DFT results

hexagonal VNiC (P-62m, no. 189), same cell size and shape as TiNiC
functional: PBEsol
density of states within about 0.2 eV of the Fermi energy: 0.895 states/eV per atom
spin polarization around the Fermi energy: 10.39 %
largest single-site spin moment (m_max): 0.175 μB

Ba3B2Sn3O12 (P-62m), on the lattice of Ba3B2Ti3O12
functional: r2SCAN
remark: without LO-TO splitting
highest Γ-point phonon frequency: 1403 cm^-1

MnScAlS2Se2 (P1)
functional: TPSS
remark: doubtful: it includes the strain energy of another functional's geometry
E_mix (ref. MnSc2S2Se2 and MnAl2S2Se2, both P1): 3.581 meV per atom

Mg6ZrS8 (Fm-3m)
functional: PBEsol
C44: 44.18 GPa
Poisson's ratio from the Hill-averaged bulk and shear moduli: 0.229
speed of sound (longitudinal, polycrystalline): 6.552 km/s
polycrystalline transverse sound velocity: 3.885 km/s
Debye characteristic temperature from elastic data: 483.8 K

monoclinic Be2Cl3I (Cm, no. 8)
functional: LDA
volume: 24.1 A^3/atom

cubic strontium metasilicate (Pm-3m, no. 221), at 15 gigapascals
functional: SG4
total (electronic + ionic) dielectric constant: 14.3
experiment: SrSiO3 (C2/c) at ambient pressure: static permittivity = 7 (approximate value)

orthorhombic SrAgZn2In (Imm2, no. 44)
functional: PBEsol
lowest zone-centre optic mode frequency (negative when imaginary): 69.66 cm^-1
electron-phonon coupling strength λ: 0.515
conduction-electron mean free path at 300 K: 7.065 nm

HfW2N2 (Immm)
functional: PBEsol
density of states within about 0.2 eV of the Fermi energy: 0.397 states/eV per atom
G_VRH: 132.5 GPa
Young's modulus (Voigt–Reuss–Hill average): 350.0 GPa
direction-averaged ωp: 4.421 eV
direction-averaged ρλ: 12.71 10⁻¹⁶ Ω m²
Poisson's ratio from the Hill-averaged bulk and shear moduli: 0.321

hexagonal ruthenium monoboride (P63/mmc, no. 194)
functional: PBEsol
ΔHf: -0.28 eV atom⁻¹

hexagonal ZnMoN2 (P63/mmc, no. 194), -0.75% isotropic strain within the (10-10) plane
functional: HSE06
remark: without LO-TO splitting
highest Γ-point phonon frequency: 787 cm^-1

monoclinic Sn2Ge3Se2Te3 (Cm, no. 8)
functional: MS1
remark: doubtful: it includes the strain energy of another functional's geometry
ΔHf: -0.14 eV atom⁻¹

Ti2Sn2O7 (C2/m)
functional: r2SCAN
volume: 14.4 A^3/atom

cubic CrAu3 (Pm-3m, no. 221)
functional: rVV10
volume: 17.9 A^3/atom

Co4HfTaSi4 (Cmmm)
functional: MACE-MPA-0 (machine-learned potential)
remark: without LO-TO splitting
highest Γ-point phonon frequency: 512 cm^-1

triclinic MnCr2Te4 (P-1, no. 2)
functional: vdW-DF2
density of states within about 0.4 eV of the Fermi energy: 0.633 states/eV per atom
largest single-site spin moment (m_max): 3.560 μB

Y2SiC2N6 (C2/m)
functional: PET-OMat-S (machine-learned potential)
largest normal-mode wavenumber at the simulation cell's Brillouin-zone center: 2019 cm^-1

cubic BaPbW2O6 (Fm-3m, no. 225)
functional: r²SCAN+rVV10
density of states within about 0.4 eV of the Fermi energy: 0.366 states/eV per atom

monoclinic titanium triselenide (P21/m, no. 11)
functional: r2SCAN
remark: doubtful: it includes the strain energy of another functional's geometry
ΔHf: -0.95 eV atom⁻¹

tetragonal WRu2Si (P4/mmm, no. 123)
functional: r2SCAN
density of states within about 0.2 eV of the Fermi energy: 0.508 states/eV per atom
⟨vF⟩: 5.711 10⁵ m/s
direction-averaged ωp: 6.243 eV
ħω_p,ab: 7.117 eV
intraband plasma frequency ωp (E ∥ c): 3.954 eV
direction-averaged ρλ: 8.687 10⁻¹⁶ Ω m²

trigonal Ga7AlN5As3 (P3m1, no. 156)
functional: PBEsol
volume: 15.0 A^3/atom

CaYPd4Mg2 (P-6m2)
functional: PBEsol
density of states within about 0.2 eV of the Fermi energy: 0.413 states/eV per atom
G_VRH: 32.34 GPa
Young's modulus (Voigt–Reuss–Hill average): 85.54 GPa
C11: 128.7 GPa
C12: 63.61 GPa
C13: 56.87 GPa

tetragonal PbSi3 (P-4m2, no. 115)
functional: LDA
density of states within about 0.2 eV of the Fermi energy: 0.062 states/eV per atom

KRhS2 (P-3m1)
functional: PBEsol
incompressibility: 73 GPa

Nb2Pd (Fmmm), +0.5% biaxial strain in the (100) plane
functional: HSE06
volume: 16.6 A^3/atom

orthorhombic Zr3Ge3Ta2C2 (Fmmm, no. 69)
functional: r2SCAN
density of states within about 0.4 eV of the Fermi energy: 0.682 states/eV per atom
largest normal-mode wavenumber at the simulation cell's Brillouin-zone center: 649.4 cm^-1

SrTiIrGa (F-43m)
functional: BLYP
calculated Eg^dir: 0.776 eV

PtPd2 (Cmcm), on the lattice of PtNi2
functional: HSE03
density of states within about 0.2 eV of the Fermi energy: 1.172 states/eV per atom

tetragonal HfNi6Sb (P4/mmm, no. 123)
functional: PBEsol
volume: 12.4 A^3/atom

tetragonal Ta3Nb2Zn (P4/mmm, no. 123)
functional: SevenNet-l3i5 (machine-learned potential)
volume: 17.8 A^3/atom

ScIr3 (Pm-3m), on the lattice of TiIr3
functional: HSEsol
calculated VBM–CBM gap: 0.00 eV

tetragonal K2SF4Cl2 (I4/m, no. 87)
functional: HSE06
remark: doubtful
electron effective mass m*: 1.22 m_0

SrOF (C2/m)
functional: r2SCAN
total (electronic + ionic) dielectric constant: 7.3